{"compound": "SrSe3", "space_group": "P-421m", "method": "DFT (r2SCAN)", "ordinary refractive index": 2.838, "refractive index for polarisation parallel to the c-axis": 2.816}